Computed values

MnRb3O4 (I-42m, No. 121) by HSE -> mean atomic volume 21.1 Å³ per atom
1T-PtS2 (P-3m1) by HSE06+D3 -> cell length a 3.534 Å, calculated density 7.770 g/cm3, mean nearest-neighbor separation 2.371 Å, min. S–1NN distance 2.371 Å, longest S–X distance (X = first-shell neighbor) 2.371 Å; vs measured: a = 3.54, c = 5.02 Å (CdI2 type (C6)), density = 7.66 g/cm³ (298 K)
C30H20OTe (P-1, No. 2) by LDA (remark: doubtful: it includes the strain energy of another functional's geometry) -> formation energy per atom 0.03 eV/atom
GaAl4P4As (I-4) by HSE -> computed Eg (direct) 2.751 eV, harmonic average of the effective mass of holes over crystal directions 0.306 m_0
Ni2CoMn (Pmmm, No. 47) by MACE-MPA-0 (machine-learned potential) -> formation energy per atom -0.02 eV/atom
cesium hexafluorosilicate (Cs2SiF6) (Fm-3m, No. 225), on the lattice of Cs2GeF6 by HISS -> computed E_gap 10.28 eV
germanium monoxide (GeO) (P6_3mc, No. 186) by r²SCAN+rVV10 -> mean atomic volume 15.6 Å³ per atom
W2MoSe4Te2 (P3m1) by r²SCAN+D3(BJ) -> computed Eg (direct) 0.940 eV
Cr3ZrHf2N6 (P-62m, No. 189) by HSE (remark: doubtful: it includes the strain energy of another functional's geometry) -> formation energy per atom -0.51 eV/atom
Ti2ZrHfTe8 (P2/m, No. 10), -0.75% uniaxial strain along [100] by GAM -> average DOS within approximately ±0.4 eV of the Fermi level 0.463 states/eV per atom
NiPdSi2 (P2_1/m, No. 11), at 6 GPa by r²SCAN -> mean atomic volume 13.0 Å³ per atom
AlAuSc2 (P4/mmm, No. 123), on the lattice of Sc2AuIn by r²SCAN -> mean nearest-neighbor separation 2.989 Å, average distance from the Al site to its 14 nearest neighbors 3.235 Å
PtCoY2 (P4/mmm, No. 123) by GGA-PBEsol -> average DOS within approximately ±0.2 eV of the Fermi level 0.571 states/eV per atom, ⟨vF⟩ 4.999 10⁵ m/s, electron spin polarization in an energy window around EF -6.09 %, polycrystalline shear modulus in the Voigt-Reuss-Hill approximation 41.90 GPa, isotropic Young's modulus in the Voigt–Reuss–Hill (VRH) scheme 111.1 GPa, elastic stiffness constant C11 164.5 GPa
Fr2PdF5 (P4/mmm), -0.5% biaxial strain in the (001) plane by GGA-PBEsol -> mean atomic volume 22.4 Å³ per atom
C22H12S2 (P21) by r²SCAN+D3(BJ) -> harmonic average of the effective mass of holes over crystal directions 1.684 m_0
ScAlGe2O7 (C2, No. 5) by r²SCAN -> harmonic average of the effective mass of holes over crystal directions 3.449 m_0, polycrystalline shear modulus in the Voigt-Reuss-Hill approximation 34.60 GPa, isotropic Young's modulus in the Voigt–Reuss–Hill (VRH) scheme 96.98 GPa, isotropic Poisson ratio (VRH) 0.401, longitudinal wave speed cL in a polycrystal 6.919 km s⁻¹